LaZnAsO (R-3m) | HSE | calculated lowest direct bandgap: 1.778 eV [experiment: LaZnAsO (P4/nmm): optical gap = 1.5 eV (direct allowed; weak absorption tail below 3 eV, assigned with bulk data and calculations, optical absorption)]